Formula  Symmetry  System  Functional  Remark  Result
c-BN  -  missing boron atom, charge 0, spin 3/2, about Td symmetry, nucleus: N with 4 B at 1.56 to 1.58 Å, 2.45 Å from the atom with the most spin, mean of 12 alike  r2SCAN on HSE06 geometries  -  quadrupole coupling eQVzz/h of ¹⁴N 0.21 MHz; net spin on the atom (in its Voronoi cell) 0.041 electrons
GaN  -  iron-on-gallium substitution next to a missing nitrogen atom, charge +1, spin 5/2, about Cs symmetry, nucleus: N with 1 Fe at 1.94 Å and 3 Ga at 1.95 to 1.96 Å, 1.94 Å from the atom with the most spin  r2SCAN on HSE06 geometries  -  quadrupole coupling eQVzz/h of ¹⁴N -0.54 MHz; net spin on the atom (in its Voronoi cell) 0.194 electrons
β-Si₃N₄  -  boron-on-silicon substitution next to interstitial hydrogen, charge -1, spin 1/2, about C1 symmetry, nucleus: N with 3 Si at 1.73 to 1.74 Å, 2.5 Å from the atom with the most spin  r2SCAN on HSE06 geometries  this charge is never the stable one  quadrupole coupling eQVzz/h of ¹⁴N -2.32 MHz; net spin on the atom (in its Voronoi cell) 0.038 electrons
AlN  -  germanium-on-nitrogen substitution, charge 0, spin 1/2, about C1 symmetry, nucleus: N with 4 Al at 1.88 to 1.91 Å, 3.14 Å from the atom with the most spin, mean of 2 alike  r2SCAN on HSE06 geometries  -  quadrupole coupling eQVzz/h of ¹⁴N 0.32 MHz; net spin on the atom (in its Voronoi cell) 0.073 electrons
bixbyite In₂O₃  Ia3̄  nitrogen-on-oxygen substitution, charge +3, spin 1, about C1 symmetry, nucleus: N with 1 O at 1.26 Å and 1 In at 2.32 Å, part of the defect and with the most spin  r2SCAN on HSE06 geometries  -  quadrupole coupling eQVzz/h of ¹⁴N 2.19 MHz; net spin on the atom (in its Voronoi cell) 1.197 electrons
sinoite (Si₂N₂O)  -  oxygen–silicon divacancy, charge -1, spin 1/2, about C1 symmetry, nucleus: N with 2 Si at 1.69 Å, with the most spin  r2SCAN on HSE06 geometries  -  quadrupole coupling eQVzz/h of ¹⁴N 4.68 MHz; net spin on the atom (in its Voronoi cell) 0.735 electrons
ZnO  -  nitrogen-on-oxygen substitution next to a missing oxygen atom, charge +2, spin 1/2, about Cs symmetry, nucleus: N with 4 Zn at 1.88 to 2.07 Å, part of the defect and with the most spin  r2SCAN on HSE06 geometries  -  quadrupole coupling eQVzz/h of ¹⁴N 4.22 MHz; net spin on the atom (in its Voronoi cell) 0.588 electrons
monoclinic InGaZnO₄  P2/m  fluorine-on-oxygen substitution next to a nitrogen-on-oxygen substitution, Ga and Zn ordered in rows, charge +1, spin 1/2, on the O site with 2 Ga and 2 Zn at a mean 2.03 Å and the O site with 3 In and 1 Zn at a mean 2.12 Å, about Cs symmetry, nucleus: N with 2 Ga at 1.92 Å and 1 Zn at 1.95 Å, part of the defect and with the most spin  r2SCAN on HSE06 geometries  -  quadrupole coupling eQVzz/h of ¹⁴N 4.26 MHz; net spin on the atom (in its Voronoi cell) 0.835 electrons
low quartz (SiO₂)  -  nitrogen-on-oxygen substitution next to interstitial fluorine, charge +1, spin 1/2, about C1 symmetry, nucleus: N with 1 F at 1.33 Å and 2 Si at 1.84 to 1.85 Å, part of the defect and with the most spin  PBEsol on HSE06 geometries  the sign means little, as η is near 1  quadrupole coupling eQVzz/h of ¹⁴N 6.23 MHz
orthorhombic HfO₂  Pca2₁  nitrogen-on-oxygen substitution next to a missing oxygen atom, charge 0, spin 1/2, on the O site with 3 Hf at a mean 2.10 Å and the O site with 4 Hf at a mean 2.18 Å, about C1 symmetry, nucleus: N with 4 Hf at 2.07 to 2.21 Å, part of the defect, 4.47 Å from the atom with the most spin  HSE06  the electron may be partly the host's own; the sign means little, as η is near 1  quadrupole coupling eQVzz/h of ¹⁴N -0.75 MHz; field-gradient asymmetry η 0.93